Calculated properties

1. free-standing (0001)-cut membrane of corundum-structured Ga<sub>2</sub>O<sub>3</sub> (R-3c) comprising 8 cationic layers, clean slab, indexed to a 5.0 × 5.0 × 13.4 Å bulk cell: r²SCAN+rVV10 (remark: not checked against measurements) σ<sub>surf</sub> along the 4.99 Å cell vector (tension-positive convention) -2.99 N/m, τ<sub>⊥</sub> (surface stress normal to the 4.99 Å cell edge, tension positive) -2.98 N/m, absolute in-plane shear surface stress parallel to the 4.99 Å cell edge 0.00 N/m